cesium auride oxide [P63/mmc] by EV93 -> calculated band gap 1.72 eV
CsCl-type NiMn, uniaxial strain ε = +4.5% along [111] by AM05 -> density of states within about 0.2 eV of the Fermi level 0.771 states/eV per atom, mean Fermi velocity 3.318 10⁵ m/s, spin polarisation near the Fermi level -63.98 %, largest spin moment on one atom 3.431 μB, energy relative to the unstrained cell 18.38 meV/atom, uniaxial stress, positive in tension 10.63 GPa
Ni2ScGe2 [I4/mmm] by r2SCAN -> lowest optical phonon at the zone centre (negative if imaginary) 96.64 cm⁻¹, resistivity from phonons at 300 K (in the basal plane) 35.59 μΩ cm, resistivity from phonons at 300 K (along c) 18.52 μΩ cm, electron-phonon coupling constant λ 0.555, electrons' mean free path at 300 K 4.241 nm
Sb2Se2ICl [C2/m] by r2SCAN+D3(BJ) -> density 5.079 g/cm³, mean distance to the nearest neighbour 2.838 Å, lattice constant a 26.44 Å, lattice constant b 4.066 Å, lattice constant c 6.962 Å, β of the conventional cell 99.93 °
NbMo2W [P4/mmm] by WC -> volume 16.0 Å³/atom
anti-ReO3-type sodium nitride by r2SCAN (remark: without LO-TO splitting) -> top optical phonon 387 cm-1
Cd5SnS4Se2 [P-3m1] by PET-OMAD-S (machine-learned potential) (remark: without LO-TO splitting) -> top optical phonon 243 cm-1
InGa4N3As2 [R3m] by MACE-MPA-0 (machine-learned potential) -> lowest optical phonon at the zone centre (negative if imaginary) 36.99 cm⁻¹
HfMoN2 [Pmma] by r2SCAN -> lattice constant a 5.557 Å, lattice constant b 2.988 Å, lattice constant c 5.187 Å, density 11.66 g/cm³, mean distance to the nearest neighbour 2.210 Å
ZrSi4C5 [P3m1], same cell size and shape as TiSi4C5 by PBEsol (remark: doubtful) -> mean electronic relative permittivity 10.63, long-wavelength refractive index (mean over directions) 3.261
rock-salt cadmium sulfide [Fm-3m], +1% isotropic strain within the (111) plane by PBEsol -> energy relative to the unstrained cell 1.573 meV/atom, mean in-plane stress, positive in tension 1.293 GPa
MgZnCd2S2Se2 [Pm] by PBEsol+U -> energy of mixing from MgCd3S2Se2 and MgZn3S2Se2 in the Pm structure 13.44 meV/atom